First-principles data

DFT-LDA gives the (100) surface of Al3PAs2 [I-4m2] (4.0 Å film) (remark: doubtful: it includes the strain energy of another functional's geometry) a surface energy of 0.79 J/m².